Calculated properties

Within RPBE//rev-vdW-DF2, SiH3SiHSiH3 adsorbed on Si-terminated NbSi2(10-12) precovered with 5.2 I per nm² (1.53 nm² cell) (remark: the same calculation in rev-vdW-DF2 missed its lab check on clean surfaces; the surface itself rearranges; the layer rearranges into a higher form than its reference, and a lower one may exist) is found to have a formation energy with SiH$_4$(g) and H$_2$(g) as reference states of 0.79 eV.